{"formula": "Ga₂NAs", "sg": "P4̄m2, tetragonal", "xc": "r²SCAN", "calculated density [g/cm3]": 5.767, "mean nearest-neighbour (NN) spacing [angstrom]": 2.138, "lattice parameter a [angstrom]": 3.604, "unit-cell parameter c [angstrom]": 5.063, "mean N-site bond distance (CN = 4) [angstrom]": 2.063}
{"formula": "NbN", "sg": "I41md", "xc": "r²SCAN", "calculated density [g/cm3]": 8.168, "mean nearest-neighbour (NN) spacing [angstrom]": 2.219, "lattice parameter a [angstrom]": 2.905, "unit-cell parameter c [angstrom]": 10.31, "mean N-site bond distance (CN = 6) [angstrom]": 2.234, "lab value": "NbN (hexagonal): density 8.4 g/cm³"}